Computed values

- AlB2 (space group P6/mmm), (11-20) surface, 4.5 Å film: rev-vdW-DF2 work function 5.18 eV
- orthorhombic PtPd₃Ni₂Si₃ (space group Amm2): PET-OMat-S (machine-learned potential) volume 13.4 Å³ per atom